Simulation summary

Within PBEsol ΔSCF on HSE06 geometries, an In atom (bonded to 6 O at 2.06 to 2.43 Å; 2.4 Å from the defect's centre; 5.3 Å into the amorphous InGa3Zn2O8 from the other interface) at an O vacancy (charge +2; 6.5 Å into the amorphous InGa3Zn2O8 from the interface) in a stack of a-Al2O3-coated a-InGa3Zn2O8 (remark: atoms' shifts narrowly missed their lab check; one small model of the interface; includes a wider rearrangement of the stack; atoms move off their sites) is found to have a core-level In 3d binding-energy shift (relative to the same atom without the defect) of 0.41 eV, an initial-state part of the In 3d shift (relative to the same atom without the defect) of 0.40 eV and a final-state (screening) part of the In 3d shift (relative to the same atom without the defect) of 0.01 eV.

Within r2SCAN+rVV10, a W atom (in Cl4W; bonded to 4 Cl, and to O of the surface) of the adsorbed product of the step O-H* + WCl5 → O-WCl4* + HCl on hydroxylated α-Al2O3 (0001) facet with bridge-bonded OH at a surface concentration of 15.3/nm² (adsorbate coverage of 0.73 per nm²) (remark: the product may have lower forms) is found to have a shortest bond length W-Cl of 2.29 Å, a longest bond length W-Cl of 2.37 Å, a bond length W-O (to the surface) of 1.72 Å and a height above the adsorbate-free surface's top heavy atom of 2.4 Å.

α-quartz SiO2 (0001) carrying 9.7 F/nm² and an adsorbed HF coverage of 4.2 per nm² (lateral cell area of 1.44 nm²) was studied in HSE06//r2SCAN+rVV10 (remark: a rebuilt layer, which a real surface needn't reach), where its highest occupied level of the slab's upper half (relative to vacuum) equals -10.48 eV and its lowest unoccupied level of the slab's upper half (relative to vacuum) equals -1.96 eV.

Within DD-r2SCAN, a defect pair of a substitutional Au impurity and H at an interstitial site in Si (silicon) (lowest-energy configuration for each charge state) (remark: the spin is unsure) is found to have a relaxation volume (charge 0) of 6.3 Å³, a slope of the formation energy with tensile biaxial strain in the (001) plane (charge 0, minimum over orientations) of -106 meV/%, a slope of the formation energy with tensile biaxial strain in the (001) plane (charge 0, maximum over orientations) of -21 meV/%, a slope of the formation energy with tensile strain under uniaxial stress along [110] (charge 0, minimum over orientations) of -90 meV/% and a slope of the formation energy with tensile strain under uniaxial stress along [110] (charge 0, maximum over orientations) of -3 meV/%.

gaseous WCl2 (name: tungsten dichloride) was studied in G0W0@ωB97X-D3(BJ)//ωB97X-D3(BJ) (remark: not checked against measurements; a ground state's spin is unsure), where its binding energy of occupied level 7 (counted from the highest, with levels of like energy grouped) equals 13.9 eV, its binding energy of occupied level 8 (counted from the highest, with levels of like energy grouped) equals 14.2 eV, its binding energy of occupied level 9 (counted from the highest, with levels of like energy grouped) equals 24.6 eV and its binding energy of occupied level 10 (counted from the highest, with levels of like energy grouped) equals 24.9 eV.

a freestanding (101)-oriented tetragonal ZrO2 (P42/nmc) thin film with a thickness of 6 cation layers (indexed on a 3.6 × 3.6 × 5.2 Å cell, bare, doped with 1 Ta for Zr and 1 N for O per 45 Å² cell, dopants in the middle layers) was studied in r2SCAN+rVV10 (remark: not checked against measurements), where its shortest distance from Ta to N equals 1.90 Å and its mean change in the bond vectors far from the dopants equals 0.05 Å.

Within RPBE, nickel substituting for silicon at the Σ5 (310)[001] symmetric tilt grain boundary in fluorite CoSi2 (solute concentration at the boundary of 1 atom/0.89 nm²) (remark: not checked against measurements) is found to have a segregation energy from a substitutional site in bulk CoSi2 (negative if bound) (most stable site) of -1.33 eV.

Within binary-encounter-Bethe (BEB) theory on G0W0 levels//ωB97X-D3(BJ), gaseous Si(nBu)F2 (name: butyldifluorosilicon) (remark: this method missed its lab check) is found to have a peak total electron-impact ionization cross section of 16.1 Å².

Within HSE06, In_As near the HfO2/In-terminated InAs(001) interface (site 8.2 Å inside InAs from interface 1, where the upper (001) face of InAs, terminated by cations, meets HfO2, with 4 In nearest neighbours) (remark: one site in one model; a metastable level; includes a wider rearrangement of the stack; its depth differs with its charge; this method missed its lab check) is found to have a transition level above valence band of InAs (+4/+3) of 0.01 eV, a transition level below conduction band of InAs (+4/+3) of 0.24 eV, a transition level above valence band of amorphous HfO2 (+4/+3) of 2.57 eV and a transition level below conduction band of amorphous HfO2 (+4/+3) of 2.99 eV.

Within r2SCAN+rVV10, a C atom (in C5H5; bonded to H and 2 C; C-C 1.41 to 1.45 Å; one of 2 alike) of the adsorbed product of the step MgCp2 → Mg(C5H5)* + C5H5* on clean Ge(100)-p(2×2) with buckled dimers (adsorbate coverage of 0.78 per nm²) (remark: the product may have lower forms) is found to have a bond length C-H of 1.09 Å and a height above the adsorbate-free surface's top heavy atom of 1.5 Å.

Within r2SCAN, interstitial O near the interface of amorphous HfO2 on amorphous In2O3 (0.3 Å into the amorphous HfO2 from interface 2, bonded to 1 Hf + 2 O at charge +2, bonded to 3 Hf at charge -2) (remark: one site in one model; a metastable level in HSE06; the glass itself may hold the carrier; includes a wider rearrangement of the stack; not converged with the cell's size; its depth differs with its charge; the same calculation in HSE06 missed its lab check) is found to have a transition level above valence band of amorphous In2O3 (-1/-2) of 0.91 eV.

Within r2SCAN, Cu on Zn's site at the S core of the 30° Shockley partial in ZnS [F-43m] (Burgers vector 1/6⟨112⟩, line along ⟨110⟩, glide plane (111), core structure: glide set, unreconstructed, one defect per 15.2 Å of line) (remark: this method missed its lab check in Si; includes the potential of a charged line, which depends on the cell) is found to have a binding energy to the dislocation (positive if they attract, Fermi level 0.99 eV above the valence band) of 0.23 eV and a binding energy to the dislocation (positive if they attract, Fermi level 2.47 eV above the valence band) of -0.30 eV.

Within r2SCAN, the Cl–vacancy complex in W (tungsten) [Pm-3n] (energetically preferred W site, 8 W in the coordination shell of Cl) (remark: rough, from a coarse k-mesh) is found to have a relaxation volume of 0.0 Å³.

Within HSE06 on r2SCAN geometries, an O atom (bonded to 3 Ga at 1.87 to 2.07 Å) in amorphous indium gallium oxide with an atomic In:Ga ratio of 1:2 (defect-free, melt-quenched sample 4) (remark: such values missed their lab check; a learned potential made the glass) is found to have a quadrupole coupling C_Q of ¹⁷O of 3.76 MHz.

an additional Br atom in a-TaN (average over structural realizations, tunnelling omitted) was studied in RPBE + harmonic transition-state theory on rescaled r2SCAN geometries and vibrations (remark: not checked against measurements; a saddle's energy may be too low, if the glass itself settled; a site's energy may be too low, if the glass itself settled; a most stable site has a host atom moved to another place, and a lower one may have been missed; mostly host atoms move at a saddle, so the prefactor is poor; a cell of the glass isn't fully settled; the settled glass's own saddles weren't calculated, which makes the barrier unsure; for H in metallic glasses such barriers are mostly above the measured ones; a learned potential made the glass; may be off by several orders of magnitude), where its log10 of the diffusivity in m²/s (25 °C) equals -90.4, its log10 of the diffusivity in m²/s (100 °C) equals -73.7 and its log10 of the diffusivity in m²/s (400 °C) equals -44.1.

Cl on O's site in amorphous Ga-Zn oxide (Ga:Zn = 1:1) (at an O site originally bonded to Ga at 1.86 Å, Ga at 1.87 Å, Zn at 1.93 Å) was studied in HSE06 (remark: a learned potential made the glass; not checked against measurements; one site in one model), where its Fermi level, counted upwards from the conduction band minimum, at which the ion takes two electrons and parts into a neutral O vacancy and a distant ion (charge +1) equals -0.42 eV.

An O atom (neighbours Ga at 1.85 Å (which has 4 O), Ga at 1.87 Å (3 O), Ga at 1.92 Å (4 O); 2.62 Å from the defect) at an O vacancy holding two H (charge 0; as two H on metals; the missing O was bonded to 3 Ga; nearest metals Ga at 1.9 Å, Ga at 2.0 Å, Ga at 2.1 Å, Ga at 3.7 Å and Ga at 3.9 Å) in amorphous indium gallium oxide with an atomic In:Ga ratio of 1:5 was studied in r2SCAN (remark: such values missed their lab check; a learned potential made the glass), where its quadrupole coupling C_Q of ¹⁷O equals 5.48 MHz and its field-gradient asymmetry η equals 0.25.

Within HISS, a defect pair of a Cd-on-Ga substitution and a missing Ga atom in GaN (gallium(III) nitride) (spin-polarized, total moment 2 μB at charge state +2 and 1 μB at charge state +1) (remark: the same atoms are lower as another defect) is found to have a mass-weighted displacement ΔQ between the charge states (+2/+1) of 2.02 amu^½ Å and a largest displacement of an atom between the charge states (+2/+1) of 0.18 Å.

Cr at an interstitial site in W2C (tungsten semicarbide) [P-31m] was studied in optB86b-vdW on r2SCAN geometries (remark: not checked against measurements), where its solution energy (against bulk Cr) equals 3.90 eV.

Within r2SCAN+rVV10, the reaction Ga-O + NH3 → Ga-NH2 + H-O of one molecule with one Ga-O bond in Ga2O3 in the amorphous state (attack on the Ga of an GaO4 unit at one 1.78 Å bond chosen for a low saddle point, leaving O shared by 2 Ga with a bridging angle of 140°) (remark: this method missed its lab check on reaction energies; a learned potential made the glass; other bonds change too; the search is unsure in glasses with a metal; the attacked bond doesn't fully break) is found to have a free energy of reaction (each gas at 1 bar, 25 °C) of -0.01 eV, a free energy of reaction (each gas at 1 bar, 400 °C) of 0.66 eV and a free energy of reaction (each gas at 1 bar, 900 °C) of 1.51 eV.

Within DLPNO-CCSD(T)/CBS//B3LYP-D4 plus ωB97M-V/SMD solvation, aqueous-phase Si–Si bond scission by water (aided by NH3) in the SiH(SiH3)(OH)-SiH3 cluster model of Si (explicit solvation by 3 further H2O, 1 mol dm⁻³ etchant, by an associative mechanism) (remark: this method missed its lab check) is found to have a Gibbs energy of the product complex relative to the separated reactants (25 °C) of -61.2 kJ/mol.

Within r2SCAN on HSE06 geometries, a defect pair of a Mg-on-Si substitution and Si on the C site in 4H-silicon carbide (4H polytype, charge +3, spin 1/2, on the quasi-cubic site of C and the quasi-cubic site of Si, about Cs symmetry, nucleus: C with 4 Si at 1.83 to 1.89 Å, 1.83 Å from the atom with the most spin, mean of 2 alike) is found to have a net spin on the atom (in its Voronoi cell) of 0.046 electrons.

gaseous Mo(O)Et (name: ethyloxomolybdenum) was studied in binary-encounter-Bethe (BEB) theory on G0W0 levels//ωB97X-D3(BJ) (remark: not checked against measurements), where its total electron-impact ionization cross section at 50 eV equals 12.9 Å², its total electron-impact ionization cross section at 70 eV equals 13.5 Å², its total electron-impact ionization cross section at 100 eV equals 13.2 Å², its total electron-impact ionization cross section at 200 eV equals 10.5 Å², its total electron-impact ionization cross section at 500 eV equals 6.24 Å² and its total electron-impact ionization cross section at 1000 eV equals 3.79 Å².

Within r2SCAN, solute Ni at the Σ11 (332) [1-10] symmetric tilt boundary of a bcc Mo bicrystal (substituted for Mo, areal solute concentration 4.3 atoms/nm²) is found to have a shortest Ni-Mo distance of 2.44 Å, a Bader charge of the Ni solute of -0.64 e and an expansion normal to the boundary, relative to the clean one of -0.24 Å.